Relaxed structures from a DFT study of the reaction GaCl3(g) → GaCl2* + Cl* (dissociative adsorption; GaCl2 goes to the Sb atom and Cl to the In atom) at two bonded surface atoms (bare In and bare Sb) on clean InSb(110)

They can include metastable forms and reference structures, such as a clean host or a free molecule. Learned potentials proposed many of the starting structures, and made any amorphous part.

A slab (Cl3GaH12In30Sb30), relaxed in r2SCAN+rVV10 with the first 24 atoms held:
76
Lattice="13.8336 0 0 0 13.0424 0 0 0 27.5" pbc="T T F"
H 0 1.01 6
H 4.611 1.01 6
H 9.222 1.01 6
H 2.306 3.898 6.024
H 6.917 3.898 6.024
H 11.528 3.898 6.024
H 0 7.532 6
H 4.611 7.532 6
H 9.222 7.532 6
H 2.306 10.419 6.024
H 6.917 10.419 6.024
H 11.528 10.419 6.024
In 0 0 7.429
In 4.611 0 7.429
In 9.222 0 7.429
Sb 2.306 4.891 7.429
Sb 6.917 4.891 7.429
Sb 11.528 4.891 7.429
In 0 6.521 7.429
In 4.611 6.521 7.429
In 9.222 6.521 7.429
Sb 2.306 11.412 7.429
Sb 6.917 11.412 7.429
Sb 11.528 11.412 7.429
In 2.307 3.144 9.654
In 6.921 3.163 9.689
In 11.525 3.164 9.689
In 2.306 9.685 9.689
In 6.93 9.691 9.691
In 11.516 9.691 9.69
Sb 4.617 1.523 9.761
Sb 9.223 1.525 9.767
Sb 13.83 1.524 9.761
Sb 9.223 8.046 9.764
Sb 4.621 8.065 9.752
Sb 13.826 8.065 9.752
Sb 2.307 4.809 11.947
Sb 6.936 4.765 12.042
Sb 11.513 4.765 12.041
In 4.64 6.41 12.017
In 13.808 6.411 12.017
Sb 2.308 11.254 12.05
In 4.624 12.885 12.01
In 9.224 12.926 12.049
In 13.824 12.885 12.009
In 9.225 6.438 12.068
Sb 6.934 11.262 12.052
Sb 11.515 11.262 12.052
In 2.307 3.085 14.173
Sb 4.625 1.505 14.269
Sb 9.225 1.54 14.344
Sb 13.822 1.505 14.269
Sb 4.619 8.095 14.301
Sb 13.829 8.093 14.303
In 6.906 3.171 14.409
In 11.542 3.173 14.409
Sb 9.226 8.113 14.362
In 2.306 9.756 14.494
In 6.91 9.783 14.508
In 11.539 9.784 14.508
In 9.227 5.93 16.107
In 4.847 5.988 16.102
In 13.607 5.984 16.103
In 9.225 12.459 16.188
In 0.088 12.644 16.333
In 4.528 12.643 16.332
Sb 2.311 4.742 16.498
Sb 6.981 4.461 16.972
Sb 11.471 4.46 16.973
Sb 2.308 11.046 16.976
Sb 6.869 11.161 16.988
Sb 11.58 11.161 16.989
Cl 0.48 1.554 18.248
Cl 4.141 1.554 18.247
Ga 2.311 2.898 18.36
Cl 2.312 3.696 20.358

A slab (Cl3GaH12In30Sb30), relaxed in r2SCAN+rVV10 with the first 24 atoms held:
76
Lattice="13.8336 0 0 0 13.0424 0 0 0 27.5" pbc="T T F"
H 0 1.01 6
H 4.611 1.01 6
H 9.222 1.01 6
H 2.306 3.898 6.024
H 6.917 3.898 6.024
H 11.528 3.898 6.024
H 0 7.532 6
H 4.611 7.532 6
H 9.222 7.532 6
H 2.306 10.419 6.024
H 6.917 10.419 6.024
H 11.528 10.419 6.024
In 0 0 7.429
In 4.611 0 7.429
In 9.222 0 7.429
Sb 2.306 4.891 7.429
Sb 6.917 4.891 7.429
Sb 11.528 4.891 7.429
In 0 6.521 7.429
In 4.611 6.521 7.429
In 9.222 6.521 7.429
Sb 2.306 11.412 7.429
Sb 6.917 11.412 7.429
Sb 11.528 11.412 7.429
Sb 9.223 1.564 9.736
In 2.306 3.179 9.693
In 6.906 3.171 9.684
In 11.54 3.172 9.684
In 2.306 9.684 9.69
In 6.916 9.665 9.673
In 11.53 9.666 9.673
Sb 0.006 1.535 9.76
Sb 4.607 1.535 9.76
Sb 0.009 8.037 9.77
Sb 4.603 8.038 9.769
Sb 9.223 8.04 9.761
Sb 6.916 4.759 12.037
Sb 11.531 4.759 12.037
In 9.223 6.4 12.041
Sb 2.306 11.286 12.038
Sb 6.958 11.292 11.992
Sb 11.489 11.293 11.992
In 4.636 12.89 12.003
In 13.81 12.891 12.003
In 9.223 12.973 12.002
Sb 2.306 4.734 12.076
In 0.002 6.398 12.058
In 4.611 6.398 12.057
In 2.307 2.853 14.247
Sb 4.716 1.454 14.327
Sb 13.73 1.454 14.327
Sb 9.223 1.551 14.317
Sb 9.223 8.063 14.326
Sb 4.648 8.171 14.255
Sb 13.797 8.17 14.256
In 6.94 3.234 14.444
In 11.506 3.233 14.444
In 2.305 9.749 14.448
In 6.961 9.774 14.394
In 11.484 9.775 14.395
In 9.224 5.93 16.148
In 9.223 12.451 16.119
In 4.784 6.21 16.215
In 13.664 6.207 16.216
In 4.625 12.376 16.155
In 13.822 12.377 16.155
Sb 2.308 4.824 16.281
Sb 6.952 11.025 16.948
Sb 11.495 11.026 16.949
Sb 6.915 4.552 16.951
Sb 11.532 4.55 16.952
Sb 2.307 11.029 16.985
Cl 0.537 7.117 18.645
Cl 4.076 7.123 18.64
Ga 2.309 5.645 18.746
Cl 2.315 4.655 20.636
